BiCdCsBr6 [P312] | TM (remark: doubtful) | hole mass (harmonic mean over directions) 5.646 m_e
Hf2Ru3N5 [I4/mmm], on the lattice of Hf2Ti3N5 | DFT (PBEsol) | net magnetic moment 0.1 μB/atom
cubic Al3Pu | MACE-MPA-0 (machine-learned potential) | volume 19 Å³/atom
RuMn4Hf5 [P4/mmm] | DFT (LDA) (remark: doubtful) | lowest optical phonon at the zone centre (negative if imaginary) 39.74 cm⁻¹
TiZrSe2Te2 [P3m1], at 4.5 GPa | TM | density of states within about 0.2 eV of the Fermi level 0.347 states/eV per atom
ordered CdS0.5Se0.5, 2D slab | HSE06@PBE (remark: doubtful) | ionization energy 5.2 eV
PdNiLa4N4 [Cmmm] | hybrid DFT (HSE06) (remark: doubtful: the average over energy may be far from the value at the Fermi level itself, and can even change the other way) | density of states within about 0.2 eV of the Fermi level 0.033 states/eV per atom
KZn2I5 [C2] | hybrid DFT (HSE06) | calculated band gap 4.0 eV